Na4HgSb2 in R-3m was studied in r2SCAN+rVV10, where its theoretical smallest direct gap equals 1.22 eV.

Within a study of an altermagnet's splitting in HSE06 (with r2SCAN's k-mesh correction), Cu2CrO5 in I41/a is found to have a HSE06 mean altermagnetic band splitting of 0.087 eV.

Si2ON2 in C2/c (no spin) was studied in r2SCAN, where its theoretical smallest direct gap equals 6.06 eV.

PdSeO4 in C2/c was studied in HSE06, where its theoretical band gap Eg equals 3.39 eV.

Within HSE06, InSe in Iba2 is found to have a theoretical band gap Eg of 1.33 eV. As measured, InSe (γ (InSe-I)) has a band gap of 1.27 eV (298 K).

Within PBE, BeH(BH4) in P21 is found to have a ΔHf of -0.07 eV atom⁻¹.

ScMn2P2 in I4/mmm was studied in r2SCAN, where its ΔHf equals -0.88 eV atom⁻¹.

Within PBE, RbRhS2 in R-3m is found to have a volume per atom of 21.4 Å³ per atom.

Li3(CN2)(N3) in Cm was studied in r2SCAN, where its theoretical smallest direct gap equals 3.96 eV.

Within HSE06+D3, CuHgSeI in P2/m is found to have a theoretical smallest direct gap of 1.76 eV, a ρ_calc of 7.30 g/cm³ and an E_hull (compound itself excluded from the hull) of 14 meV per atom.

wurtzite MgSe in P63mc was studied in r2SCANh, where its theoretical smallest direct gap equals 3.89 eV and its ρ_calc equals 3.27 g/cm³. In experiments on MgSe (cubic), the density is 4.2 g/cm³. In experiments on MgSe (zinc blende, F-43m), the band gap is 4.05 eV (300 K).

wurtzite ZnSe was studied in PBE, where its magnetization M equals 0.00 μ_B/atom.

CrTi2O5 in Cmcm was studied in r2SCAN+U, where its magnetization M equals 0.50 μ_B/atom.

Within r2SCAN+U, Li2Co2O5 in P-1 is found to have a ρ_calc of 4.45 g/cm³ and an E_hull (compound itself excluded from the hull) of 142 meV per atom.

Within PBEsol, LaGe2 in P-3m1 is found to have a magnetization M of 0.00 μ_B/atom.

Ba2OS in R-3m was studied in r2SCAN, where its ΔHf equals -2.51 eV atom⁻¹.

HfPtSi in Pnma was studied in r2SCAN, where its compression modulus equals 206 GPa.

Within r2SCAN, TcMnAs in Ama2 is found to have a ρ_calc of 8.52 g/cm³, a cohesive energy per atom of 4.42 eV atom⁻¹ and a total DOS at the Fermi energy of 0.449 per eV per atom.

Within r2SCAN+rVV10, TaOF3 in I4/m is found to have a volume per atom of 13.2 Å³ per atom.

ZrPtSi in Pnma was studied in r2SCAN, where its ρ_calc equals 10.64 g/cm³, its E_hull (compound itself excluded from the hull) equals -119 meV per atom, its cohesive energy per atom equals 6.58 eV atom⁻¹ and its total DOS at the Fermi energy equals 0.09 per eV per atom.

Within rev-vdW-DF2, SbBO3 in Pc is found to have a ρ_calc of 4.40 g/cm³ and an E_hull (compound itself excluded from the hull) of 66 meV per atom.

Within r2SCAN+U+rVV10, CoTeO4 in P21/c is found to have a ρ_calc of 6.25 g/cm³ and an E_hull (compound itself excluded from the hull) of -77 meV per atom.

Within r2SCAN+U, FeCrO3 in R-3 is found to have a volumetric elastic modulus of 222 GPa, a modulus of rigidity (G) of 103 GPa and a Young's modulus (Y) of 267 GPa.

Within r2SCAN+U+rVV10, Cs2FeCl4 in Imma is found to have a ΔHf of -1.82 eV atom⁻¹.

Within r2SCAN, Nb2Ni3Ge in P63/mmc is found to have a maximum magnetic moment on an individual atom of 0.59 μ_B, a saturation magnetisation μ_0M_s of 0.45 T, a Fermi-level spin polarization magnitude of 9 % and an energy of the lowest non-ferromagnetic order relative to the ferromagnetic state of 32 meV per magnetic atom.

Within r2SCAN+U, Fe2AlO4 spinel in Fd-3m is found to have a theoretical band gap Eg of 0.14 eV.

Within r2SCAN, PrRhAs in I41md is found to have a ρ_calc of 8.21 g/cm³, an E_hull (compound itself excluded from the hull) of 11 meV per atom and a total DOS at the Fermi energy of 0.50 per eV per atom.

Ni5Pt4Al7 in P-43m was studied in PBE, where its ρ_calc equals 9.84 g/cm³, its E_hull (compound itself excluded from the hull) equals 64 meV per atom, its cohesive energy per atom equals 5.11 eV atom⁻¹ and its total DOS at the Fermi energy equals 0.54 per eV per atom.

NiCrF6 in R-3 was studied in r2SCAN+U+rVV10, where its maximum magnetic moment on an individual atom equals 1.76 μ_B, its saturation magnetisation μ_0M_s equals 0.00 T and its energy of the lowest non-ferromagnetic order relative to the ferromagnetic state equals -19 meV per magnetic atom.

AuVF7 in C2/m was studied in r2SCAN+U, where its volume per atom equals 13.5 Å³ per atom.

LaCuOSe in P4/nmm was studied in HSE06, where its theoretical smallest direct gap equals 2.69 eV, its ρ_calc equals 6.77 g/cm³ and its E_hull (compound itself excluded from the hull) equals -76 meV per atom. In the lab, it shows a band gap of 2.8 eV (direct).

Co(AsF6)F2 in P-1 was studied in r2SCAN+U, where its magnetization M equals 0.00 μ_B/atom.